Simulation summary

At the r2SCAN+rVV10 level, CsNa5Sb2 (Immm) shows a magnitude of e²qQ/h at the Sb site of 82.2 MHz and a highest ν$_{NQR}$(Sb) of 22.9 MHz.
According to DFT (r2SCAN), LiMgF$_3$ (R3c) has a closest Li–F contact distance of 1.92 Å and a closest Mg–F contact distance of 1.96 Å.